Calculated properties

[DFT (r2SCAN)] Mo2Rh3Co3 (space group P-6m2), Mn substituting for Co, 1 in 9: lattice constant a = 5.317 Å, lattice constant c = 4.267 Å, mean distance from the doped site to its 12 nearest neighbours = 2.674 Å, change in volume per atom = 0.969 %